Simulation summary

Ir₄BiSb₃P₄ in #1; PET-OMat-S (machine-learned potential); K0 143 GPa